With r²SCAN+rVV10, we obtain for C₁₂H₁₂FeO₆ (#14) a saturation magnetisation μ_0M_s of 0.16 T.
Calculations on KPb₂PuBr₈ (#10) with r²SCAN+U yield a Pu local moment of 4.81 μ_B.
Calculations on Sc₆N₅ (#12) with r²SCAN yield a D(E_F) of 0.20 per eV per atom.
With r²SCAN shifted to the HSE06 gap, we obtain for monoclinic tridymite (silica) (#9) a lowest photon energy with direct absorption coefficient α_dir ≥ 1 μm⁻¹ of 9.14 eV, a calculated excess of the optical onset over the energy gap of 1.63 eV, a lowest photon energy with direct absorption coefficient α_dir ≥ 10 μm⁻¹ of 9.55 eV, a direct optical absorption coefficient α at λ = 589 nm of 0.00 per μm and an ideal solar conversion efficiency of a 0.5 micron thick PV cell without phonon-assisted absorption of 0.0 %.